Calculated properties

With HSE06 on r2SCAN geometries, we obtain for a Ga atom (bonded to 5 O and 1 H; to 5 O without the defect; 1.86 Å from the defect) at interstitial H (charge -1; as H on metal; nearest metals Zn at 1.7 Å, Ga at 1.9 Å, In at 3.0 Å, In at 3.3 Å and Zn at 3.4 Å) in amorphous InGaZnO4 (a-InGaZnO4) (remark: such values missed their lab check; a learned potential made the glass; usually not the lowest form at this charge) a quadrupole coupling C_Q of ⁷¹Ga of 17.2 MHz.
Calculations on an N atom (in NH2; bonded to 2 H, and to 2 Ru of the surface) of the adsorbed product of the step NH3 → NH2* + H* (NH3 dissociates at a bond to H) on Ru(0001) (clean surface) (surface coverage 0.99 nm⁻²) with r2SCAN ΔSCF on r2SCAN+rVV10 geometries (remark: not checked against measurements; the product may have lower forms) yield a core-level N 1s binding-energy shift (relative to N bonded to 3 H in gaseous NH3, after adding the adsorbate-free surface's work function) of -2.47 eV, an initial-state part of the N 1s shift (relative to N bonded to 3 H in gaseous NH3, after adding the adsorbate-free surface's work function) of 2.20 eV and a final-state (screening) part of the N 1s shift (relative to N bonded to 3 H in gaseous NH3, after adding the adsorbate-free surface's work function) of -4.67 eV.
With HSE06-D3(BJ)//r2SCAN+rVV10, we obtain for the etch step (*Si)SiHCl2 + H2O(g) → *SiH + SiHCl2(OH)(g) (H2O breaking the last Si-Si back bond) on Si(111) with a single hydrogen atom chemisorbed on each first-layer silicon atom (in-plane cell area of 1.15 nm²) (remark: r2SCAN+rVV10 missed its lab check on barriers) an activation barrier (from the adsorbed state) of 1.54 eV, a transition-state energy (relative to the separated reactants) of 1.35 eV, a reverse barrier (from the adsorbed products) of 2.06 eV and an overall barrier (largest rise from any state to a later one, desorption included) of 1.54 eV.
Calculations on the reaction O-H* + Hf(NEtMe)4 → O-Hf(NEtMe)3* + HNEtMe (Hf(NEtMe)4 = tetrakis(ethylmethylamido)hafnium) at a full inhibitor layer of bis(dimethylamino)dimethylsilane (bound by SiMe2(NMe2)2 + H* → SiC4H12N* + C2H7N; 1.7 per nm²), less one molecule per cell, on amorphous HfO2 surface bearing 6.7 OH groups per nm² (lateral cell area 1.19 nm², under 10 Pa of gas) with transition-state theory on ωB97M-V//r2SCAN+rVV10 (remark: not checked against measurements; one patch of a glass that a learned potential made; other bonds change too; with estimated vibrations) yield a log10 of the reverse rate constant in s⁻¹ (250 °C) of 12.6 and a log10 of the reaction probability per collision (250 °C) of 0.0.
Calculations on the reaction O-H* + Mo(PhEt)2 → O-Mo(PhEt)(PhEt·H)* (Mo(PhEt)2 = bis(ethylbenzene)molybdenum) on amorphous SiO2 surface bearing 4.1 OH groups per nm² (supercell area of 1.45 nm²) with rev-vdW-DF2//r2SCAN+rVV10 (remark: not checked against measurements; one patch of a glass that a learned potential made; the slab has a lower form) yield a reaction energy (from the separated reactants to the adsorbed products, with the surface annealed) of -1.01 eV.
Calculations on Mo(CO)6 adsorbed on a full inhibitor layer of butylamine (bound by BuNH2 + OH* → C4H10N* + H2O; 3.6 per nm²) on amorphous Al2O3 with 7.2 OH per nm² (1.11 nm² cell) with transition-state theory on optB88-vdW//r2SCAN+rVV10 (remark: not checked against measurements; one patch of a glass that a learned potential made; the slab has a lower form; with estimated vibrations) yield a Arrhenius activation energy of molecular desorption (250 °C) of 0.54 eV, a log10 of the rate constant of molecular desorption in s⁻¹ (150 °C) of 9.9, a log10 of the rate constant of molecular desorption in s⁻¹ (250 °C) of 11.2 and a log10 of the rate constant of molecular desorption in s⁻¹ (350 °C) of 12.0.
With harmonic transition-state theory on optB88-vdW//rev-vdW-DF2, we obtain for the reaction Al(N(CH3)2)(CH3)2* → Al(CH3)2* + N(CH3)2* on Mo(321) (remark: the same calculation in rev-vdW-DF2 missed its lab check on barriers) a log10 of the forward rate constant in s⁻¹ (200 °C) of 11.9, a log10 of the forward rate constant in s⁻¹ (300 °C) of 12.1, a log10 of the forward rate constant in s⁻¹ (400 °C) of 12.2, a log10 of the backward rate constant in s⁻¹ (300 °C, per site at unit coverages) of 5.3 and a log10 of the reaction probability per collision from the gas (300 °C) of 0.0.
With r2SCAN+rVV10, we obtain for a single Cu adatom at a close-packed Cu(100) step with Si occupying half of the edge sites in alternation (remark: this method missed its lab check on barriers; the added element's arrangement is assumed) a hopping barrier on the upper terrace of 0.635 eV, a hopping barrier along the step's foot of 0.430 eV, a barrier for descending the step by a hop, from its upper edge of 0.666 eV, a Ehrlich-Schwoebel barrier by a hop (descent saddle less terrace saddle) of 0.041 eV, a barrier for descending the step by exchange, from its upper edge of 0.523 eV and a Ehrlich-Schwoebel barrier by exchange (descent saddle less terrace saddle) of -0.102 eV.
With ωB97M-V//ωB97X-D3(BJ), we obtain for gaseous GaH(SMe) (name: hydrido(methanethiolato)gallium) (remark: not checked against measurements) an adiabatic ionization energy of 6.83 eV.
With PW6B95-D3(BJ)//ωB97X-D3(BJ), we obtain for the product complex of the gas-phase reaction Al(CH3)3 + SiH(NH2)3 → AlH(CH3)2 + Si(CH3)(NH2)3 (singlet; second reactant: a molecular model of a hydride on nitride; surface modeled: silicon nitride) (remark: not checked against measurements) an enthalpy at 298 K relative to the separated reactants of -115.5 kJ/mol.
With rev-vdW-DF2, we obtain for the AlHF adsorbate on W(110) a net Bader charge on the adsorbate of 0.15 e, a work function change on adsorption (one adsorbate per 1.14 nm²) of 0.47 eV and a highest harmonic wavenumber of the adsorbate of 1575 cm-1.